DFT results

PET-MAD-S 1.6 (machine-learned potential) gives trigonal Ru₃MoN₂ (P3m1) a volume of 11.2 Å^3/atom.
DD-r2SCANH gives trigonal H₈TiN₂F₆ (P3̄m1) (at 3 gigapascals) a theoretical min. direct gap of 10.19 eV and a median optical excitation energy of 18.70 eV.
HSE06+D3(BJ) gives monoclinic Zn₄SbP₃Cl₄ (Cm) a theoretical min. direct gap of 1.451 eV.
PBEsol gives trigonal LaLuAl₂O₆ (P3̄m1) a strong-absorption onset (α = 10 μm⁻¹) of 4.628 eV, a reflectivity at 589 nm of 12.52 %, a refractive index at 589 nm of 2.095, an optical constant k at λ = 589 nm of 0.000, a refractive index at 193 nm of 2.552 and an optical constant k at λ = 193 nm of 0.906.
r2SCAN+D3(BJ) predicts that monoclinic C₆N₄ (P2₁/c) has an electron effective mass m* of 1.39 m_e.
PET-OMAD-S (machine-learned potential) gives cubic CsBaP (F4̄3m) a minimum optical phonon frequency ω_min at the Γ point (imaginary modes negative) of 74.54 cm^-1.
PET-OMAD-S (machine-learned potential) predicts that rhombohedral WTi₂Si₂C₅ (R3m) has a formation energy from the elements of 0.05 eV per atom.
SCAN predicts that tetragonal TaVGe (I4/mmm) has an average DOS within approximately ±0.2 eV of the Fermi level of 0.567 states/eV per atom.
LDA gives Sc2Mn3Ga (R-3m) (at 5 GPa) an average DOS within approximately ±0.2 eV of the Fermi level of 0.853 states/eV per atom.
SevenNet-l3i5 (machine-learned potential) predicts that monoclinic TaV₃B₄ (Cm) (Imm2 ordered phase) has an energy relative to the Cm ordering of -4.975 meV/atom.
r²SCAN gives Fe6Cu3PdNi2 (P4/mmm) (-0.75% biaxial strain in the (001) plane) a volume of 11.9 Å^3/atom.
PBEsol+SOC predicts that Co5Ni (Cmmm) has an average DOS within approximately ±0.2 eV of the Fermi level of 1.173 states/eV per atom, a largest local magnetic moment (spin contribution) of 1.666 μB and a magnitude of the largest atomic orbital magnetic moment of 0.074 μB.
PBEsol gives PdAuAgSn2 (P3m1) a volume of 20.1 Å^3/atom.
r²SCAN gives monoclinic Zr₂Ti₃Ge₄ (P2₁/c) (at 4 gigapascals) a distance from Ti to its farthest first-shell neighbor of 3.234 Å and a ΔV/V of -2.639 %.
r2SCAN+D3(BJ) predicts that monoclinic ordered BCl₀.₅Br₂.₅ (Pm) has an electron effective mass m* of 2.04 m_e.
PBEsol predicts that Cs2AgCoCl6 (P-3m1) (remark: doubtful) has a total (electronic + ionic) dielectric constant of 6.9.
HISS predicts that hexagonal Nb₆NiBi₂ (P6̄2m) has an average DOS within approximately ±0.2 eV of the Fermi level of 0.515 states/eV per atom.
PBEsol predicts that monoclinic Pt₂Ni₃Al₅ (C2/m) (+3% equibiaxial strain in (001)) has an average DOS within approximately ±0.2 eV of the Fermi level of 0.393 states/eV per atom, a strain-induced change in total energy of 21.45 meV/atom and a mean biaxial stress (tension positive) of 8.537 GPa.
optB88-vdW gives trigonal HfS₂ (P3̄m1) (using the HfSe₂ cell parameters) a minimum optical phonon frequency ω_min at the Γ point (imaginary modes negative) of 125.3 cm^-1.
B1WC predicts that RuAgF6 (P-31c) (at 5 GPa) has a net magnetization of 0.38 Bohr magnetons per atom.
r²SCAN predicts that monoclinic Ba₂SrPbS₄ (P2/m) has a ρ of 4.821 g cm⁻³, a mean nearest-neighbour distance of 3.079 Å, a unit cell dimension a of 7.600 Å, a b-axis lattice constant of 4.399 Å, a unit-cell parameter c of 7.624 Å and an angle between the a and c axes of the conventional cell of 109.5 °.
PBEsol gives orthorhombic Ni₂CuIn₅ (Imm2) (at 4 gigapascals) a volume of 18.3 Å^3/atom.
LDA gives La4Zn4Al3In (Pm) an average DOS within approximately ±0.4 eV of the Fermi level of 0.617 states/eV per atom.
PBEsol gives CsNaZn2P2 (P4mm) a bulk modulus B of 27 GPa.
r²SCAN predicts that cubic ordered Si₀.₅Sn₀.₅ (Fm3̄m) has a ρ of 5.495 g cm⁻³, a mean nearest-neighbour distance of 2.810 Å, a unit cell dimension a of 5.619 Å and a d_min(Sn–any atom) of 2.810 Å.
r²SCAN predicts that InGa3P2Sb2 (Cmm2) (-1.5% uniaxial strain along [100]) has a unit cell dimension a of 8.184 Å, a b-axis lattice constant of 8.366 Å, a unit-cell parameter c of 5.959 Å, a ρ of 5.124 g cm⁻³, a mean nearest-neighbour distance of 2.492 Å and a distance from antimony to the closest atom in its first coordination shell of 2.613 Å.
M08-HX predicts that monoclinic C₇H₈S (P2₁) ((010) in-plane biaxial strain of +3.6%, no out-of-plane cell relaxation) has a theoretical min. direct gap of 6.805 eV.
MACE-MPA-0 (machine-learned potential) predicts that monoclinic ordered Y₂Se₀.₅Te₂.₅ (C2/m) (+1.2% equibiaxial strain in (010)) has a volume of 35.1 Å^3/atom.
When unstrained Bi2O3 (β, tetragonal, P-421c) is measured, the band gap is 2.58 eV. HSE06 gives beta-Bi₂O₃ (uniaxial strain ∥ [110]: +1%, transverse dimensions constant) a theoretical E_g of 2.84 eV.
vdW-DF3-opt2 predicts that orthorhombic HfZrCuAuSn₄ (Pmm2) has an average DOS within approximately ±0.2 eV of the Fermi level of 0.487 states/eV per atom.
Experiment gives unstrained BaS (rock salt, Fm-3m) a band gap of 3.8 eV (indirect). QSGW predicts that rock-salt BaS (Fm-3m) (+1.6% biaxial strain in the (111) plane) has a theoretical E_g of 4.12 eV.
LDA predicts that Fe2WCSn (P4/mmm) (+2% biaxial strain in the (001) plane) (remark: doubtful) has a spin-orbit-induced magnetic anisotropy energy (positive for an easy axis) of 0.091 meV/atom and a magneto-crystalline anisotropy energy (MAE) per volume (positive values favour an easy axis) of 1.161 MJ/m³.